DFT results

formula; system; theory; remark; electron affinity E(optimized neutral) − E(optimized anion) [eV]; VDE of the anion [eV]
gaseous TiF2(NH2); name: amidodifluorotitanium; PBE0-D3(BJ)//ωB97X-D3(BJ); "not checked against measurements; a ground state's spin is unsure"; 0.41; 0.88